First-principles data

DFT-r2SCAN predicts that Rh (space group Fm-3m) (in shear on (110) along [001], other stresses relaxed) (remark: run without spin, though a magnetic state lies lower at the highest stress) has a bond length d of the most stretched Rh–Rh pair at a shear strain of 0% of 2.687 Å, a bond length d of the most stretched Rh–Rh pair at a shear strain of 1.4% of 2.701 Å, a bond length d of the most stretched Rh–Rh pair at a shear strain of 3.5% of 2.722 Å, a bond length d of the most stretched Rh–Rh pair at a shear strain of 7% of 2.760 Å and a bond length d of the most stretched Rh–Rh pair at a shear strain of 10.5% of 2.800 Å.